crystal; case; functional; remark; shortest Ru-Ir distance [Å]; shortest Ru-Ru distance [Å]; Bader charge of the Ru solute [e]; expansion normal to the boundary, relative to the clean one [Å]
Ru at the Σ9 (114)[1-10] symmetric tilt grain boundary in fcc Ir; substituting for Ir, 3.19 solute atoms per nm²; r²SCAN; "a lower structure may exist; the solute's site lies off the boundary plane"; 2.67; 2.72; 0.34; -0.02